* Ca- and W-codoped o-HfO2 (Pca2₁), Ca at 6.25% and W at 6.25% of the cation sublattice, stress-free, one quasi-random Hf28Ca2W2O64 cell, uniform polarization reversal through the tetragonal structure: r²SCAN (remark: the same calculation in r2SCAN+rVV10 missed its lab check; real films switch at far lower fields) Ec (intrinsic, max. path slope, forward) 9.3 MV/cm, backward intrinsic coercive field (maximum-slope estimate from the switching path) 9.1 MV/cm
* a-SiO2 terminated by OH at an areal density of 4.1 nm⁻², band of the bend of OH bonded to Si (mixed with the motion of the slab's own bonds; the 3rd highest in wavenumber of 3 such; one mode per cell) at the reacting site before the step O-H* + SiMe2(NMe2)2 → O-SiMe(NMe2)2* + CH4, 1.5 nm² cell: rev-vdW-DF2 (remark: such values missed their lab check in r2SCAN+rVV10; one small patch, and a learned potential made the glass; less sure, as it couples to atoms that were held) harmonic frequency ω 818 1/cm
* a-InGaZnO (In:Ga:Zn = 3:2:1), Zn atom (bonded to 4 O; 3.74 Å from the defect) at an O vacancy (charge +2; the missing O was bonded to 1 In, 1 Ga and 1 Zn; nearest metals Ga at 2.2 Å, In at 2.5 Å, Zn at 2.6 Å, In at 3.1 Å and Ga at 3.5 Å): HSE06 on r²SCAN geometries (remark: such values missed their lab check; a learned potential made the glass) electric quadrupole interaction constant C_Q(⁶⁷Zn) -26.2 MHz
* aqueous conversion of [Ce(C4H4O5)(H2O)6]⁺ (tricapped trigonal prismatic, doublet, ligand bound by 1 alcohol OH and 2 carboxyl O, protonated at coordinated alcohol O) to [Ce(C4H4O5)(H2O)6]⁺ (square antiprismatic, doublet, ligand bound by 2 carboxyl O, protonated at alcohol O), ligand, in any protonation state: L-malate: ωB97M-V/SMD//B3LYP-D4 with no outer waters (remark: not checked against measurements) ΔG⦵ at 25 °C 10.5 kJ/mol
* rock-salt MgO, Zr-on-Mg substitution, charge +1, 1 unpaired electron: GGA-PBEsol (remark: sensitive to a small gap between the defect's levels) on-site spring constant k_min of zirconium in the most compliant direction 22.1 eV/Å², Zr self-force constant in the principal direction of intermediate stiffness 24.3 eV/Å², on-site force constant of Zr along the stiffest direction 24.3 eV/Å²
* HfO2 on Si(110) with an interfacial SiO2 layer, Si atom (bonded to 4 O at 1.60 to 1.73 Å; 2.3 Å from the defect's centre; 1.1 Å into the amorphous SiO2 from the Si/SiO2 interface at the channel's lower face) at interstitial H (charge +1; 1.5 Å into the amorphous SiO2 from the Si/SiO2 interface at the channel's lower face) in a stack: PBEsol ΔSCF on HSE06 geometries (remark: atoms' shifts narrowly missed their lab check; one small model of the interface; the frozen core made Si's shifts 12% too large in test molecules; includes this model's interface dipole) BE(Si 2p) − mean BE(Si 2p inside defect-free Si) 3.99 eV, Si 2p initial-state shift with respect to the average binding energy in the interior of the silicon without the defect 2.35 eV, final-state shift ΔEFS(Si 2p) from the mean line inside defect-free Si 1.64 eV
* AlCTi2 (space group P63/mmc), interstitial F diffusion, in the fastest direction, within the (001) plane: RPBE + harmonic transition-state theory on rescaled r²SCAN geometries and vibrations (remark: not checked against measurements; one saddle of the network is mostly a move of host atoms, with an assumed prefactor) log₁₀ D (D in m²/s) at 100 °C -18.0, log₁₀ D (D in m²/s) at 400 °C -12.8, log₁₀ D (D in m²/s) at 800 °C -10.3, Arrhenius activation energy Ea of diffusion at 400 °C 0.87 eV, base-10 logarithm of the Arrhenius prefactor for diffusion in m²/s at 400 °C -6.3
* GaInO4Zn, recoil event initiated on the oxygen sublattice, layered, Ga/Zn-ordered structure, axes b < a < c, bonded to 2 Ga and 2 Zn, 182-atom cell at 0 K, kicked about 3° off the line of one of its bonds, away from that neighbour, 62° from pointing at a bonded neighbour, 102° from the c axis, on a line that passes 1.0 Å from the O atom 4.2 Å ahead, one trajectory after a recoil of 15.7 eV: r²SCAN molecular dynamics (remark: may be off, as a trajectory didn't conserve energy well) time of maximum potential energy 97.5 fs, displacement of the primary knock-on atom from its lattice site at maximum potential energy 4.10 angstrom, shortest Ga-Ga interatomic distance in the supercell during the trajectory 2.92 angstrom, d_min(Ga–In) reached in the cell 3.31 angstrom, d_min(Ga–O) reached in the cell 1.62 angstrom, d_min(Ga–Zn) reached in the cell 2.77 angstrom
* cubic CdTe, vacancy-In pair (V_Te–In_Cd), charge +1, atom: Cd with 3 Te at 2.76 to 2.77 Å, 3.5 Å from the defect: r²SCAN ΔSCF (remark: such values missed their lab check, which had only other elements) EB(Cd 3d) − EB(Cd 3d, perfect crystal) 0.69 eV, Cd 3d initial-state CLS vs. defect-free bulk 0.64 eV, screening contribution to the Cd 3d binding-energy shift with respect to the pristine crystal 0.05 eV
* (110)-oriented CuCl surface, ligand transfer Cl* + Ga(CH3)3 → CH3* + GaCl(CH3)2, which hands CH3 to a top Cu atom (originally bonded to 3 Cl), 1.60 nm² cell: ωB97M-V//r²SCAN+rVV10 (remark: r2SCAN+rVV10 missed its lab check on barriers; a higher saddle may lie on the way; a lower path may exist; other bonds change too; the product has a lower form; the whole slab distorted, so it may not be the real surface) overall activation barrier including product desorption (maximum energy increase from any state to a subsequent one) 1.93 eV
* 4H-SiC (space group P63mc), Cl on C's site next to P on C's site, 4H polytype, charge -1, spin 1/2, on the hexagonal site of C and the quasi-cubic site of C, about C1 symmetry, nucleus: C with 4 Si at 1.86 to 1.89 Å, 4.42 Å from the atom with the most spin: HSE (remark: probably depends on the cell's size) smallest-magnitude principal component of the carbon-13 HFC tensor 23.3 MHz, ¹³C hyperfine tensor eigenvalue with the second-largest absolute value 23.5 MHz, largest-magnitude principal value of the ¹³C hyperfine tensor 25.8 MHz, core-polarization contribution to the ¹³C isotropic hyperfine coupling constant -0.10 MHz
* a Si dangling bond (backed by two Si and one Ge) near the interface of SiO2 on Si0.5Ge0.5(001) strained to Si, 0.8 Å into the Si0.5Ge0.5 from interface 2, total charge 0, reaction: Si-H + H2O → Si-OH + H2: r²SCAN + harmonic transition-state theory (remark: one path at one site in one model; only H's modes are counted; no tunnelling; not checked against measurements) deuterium kinetic isotope effect (kH/kD) on the forward rate constant at 125 °C 4.3, deuterium kinetic isotope effect (kH/kD) on the forward rate constant at 400 °C 2.7, reverse H/D kinetic isotope effect at 125 °C 2.3, reverse H/D kinetic isotope effect at 400 °C 2.1